Simulation summary

formula	system	method	remark	stable charge state across the band gap of monolayer MoS2 [e]
F replacing a dangling-bond O with a single Si back bond near the interface between amorphous SiO2 and monolayer MoS2	3.4 Å into the a-SiO2 from interface 2	r²SCAN+rVV10	one site in one model; shallow levels aren't counted	0.00